Simulation summary

Formula  Case  Functional  Remark  rms EPR linewidth ΔB_rms (whole pattern, In, Ga and H hyperfine structure) [mT]  rms width of the whole ESR spectrum from In, Ga and H hyperfine coupling with the dominant nucleus omitted [mT]  Normalized participation ratio of the spin density (~170-atom cell)
InGaZnO₄ in a low-density amorphous state at 5.24 g/cm³  O vacancy (charge +1; the missing O was bonded to 2 In and 1 Ga; nearest metals Ga at 1.8 Å, In at 2.3 Å, In at 2.4 Å, Ga at 3.2 Å and In at 3.4 Å)  LAK on r2SCAN geometries  not checked against measurements; a learned potential made the glass; this form is never the stable one in HSE06  87.2  15.6  0.035